Simulation summary

| Formula | Space group | Case | Theory | Remark | Result |
|---|---|---|---|---|---|
| rhombohedral SnSe2 | R-3m, No. 166 | carriers: electrons | HSE06 | or more | smallest HSE06 direct gap between the first and second conduction bands near the band edge 3 eV |
| Ag2ZnSiO4 | Pc | carriers: electrons | HSE06 | - | smallest HSE06 direct gap between the first and second conduction bands near the band edge 3.35 eV |
| Sr3GeO | Pnma | carriers: both | HSE06 | - | smallest HSE06 direct gap between the first and second conduction bands near the band edge 0.01 eV; smallest vertical energy difference, up to 5 eV, between the electron band and the next band near the conduction band edge in HSE06 0.01 eV; mh* in the lightest direction (HSE06) 0.29 m₀; mh* in the heaviest direction (HSE06) 0.32 m₀; HSE06 hole DOS mass 0.38 m₀; assured hole density-of-states effective mass (HSE06) 0.38 m₀ |
| alpha-LaS2 | P21/c | carriers: electrons | HSE06 | - | smallest HSE06 direct gap between the first and second conduction bands near the band edge 1.55 eV; smallest vertical energy difference, up to 5 eV, between the electron band and the next band near the conduction band edge in HSE06 1.55 eV; limited conduction-band DOS effective mass from HSE06 0.40 m₀ |
| rhombohedral TlGaF6 | R-3, No. 148 | - | HSE06 | or more | smallest HSE06 direct gap between the first and second conduction bands near the band edge 3 eV; smallest vertical energy difference, up to 5 eV, between the electron band and the next band near the conduction band edge in HSE06 5.00 eV |
| tetragonal Ag2MgSiO4 | I-4, No. 82 | - | HSE06 | - | smallest HSE06 direct gap between the first and second conduction bands near the band edge 4.47 eV |
| monoclinic Zn4InO5(NO3) | P21, No. 4 | carriers: electrons | HSE06 | - | smallest HSE06 direct gap between the first and second conduction bands near the band edge 1.6 eV; smallest vertical energy difference, up to 5 eV, between the electron band and the next band near the conduction band edge in HSE06 1.60 eV; limited conduction-band DOS effective mass from HSE06 0.36 m₀ |
| ZnO | P42/mnm | - | HSE06 | or more | smallest HSE06 direct gap between the first and second conduction bands near the band edge 3 eV |